Simulation summary

Calculations on a defect pair of zirconium-site lanthanum and oxygen-site fluorine in m-ZrO2 (charge 0, on the O site with 3 Zr at 2.05 to 2.16 Å, atom: F with 2 Zr at 2.19 Å, 1 La at 2.46 Å and 6 O at 2.65 to 2.78 Å, part of the defect) with r2SCAN yield a F Bader charge q (ground state) of -0.80 e.
With r2SCAN, we obtain for a defect pair of carbon-site fluorine and silicon-site aluminum in 4H-SiC (4H polytype, charge +2, on the C site with 4 Si at 1.89 Å and the Si site with 4 C at 1.89 to 1.90 Å, atom: F with 2 Si at 1.89 to 2.35 Å and 1 Al at 2.02 Å, part of the defect) a F Bader charge q (ground state) of -0.94 e.